Simulation summary

tetragonal-phase (P4mm) KNbO3(001) with NbO2-terminated SrNbO3(001) top and bottom contacts shorted together (17 cation planes thick, ending in KO, cubic perovskite SrNbO3 strained to fit the film, started as one domain, polarity named as it started, planes counted from the interface that the polarization points away from) was studied in r2SCAN+rVV10 (remark: not checked against measurements; the film split into two opposed domains, so its polarization and field are only means), where its DOS at the Fermi level in cation layer 13 equals 0.0087 per eV per cation, its DOS at the Fermi level in cation layer 14 equals 0.54 per eV per cation, its DOS at the Fermi level in cation layer 15 equals 0.0066 per eV per cation, its DOS at the Fermi level in cation layer 16 equals 0.51 per eV per cation and its DOS at the Fermi level in cation layer 17 equals 0.0037 per eV per cation.